DFT results

amorphous InGaO_x (In/Ga = 1/1), Ga atom (bonded to 4 O; 2.75 Å from the defect) at an O vacancy holding one H (charge +1; as H on metal; the missing O was bonded to 1 In and 3 Ga; nearest metals Ga at 1.8 Å, In at 2.0 Å, Ga at 2.5 Å, Ga at 2.7 Å and Ga at 3.0 Å) / DFT (r2SCAN) (remark: such values missed their lab check; a learned potential made the glass) / NQCC C_Q for Ga-71: -17.3 MHz / quadrupole asymmetry parameter η: 0.74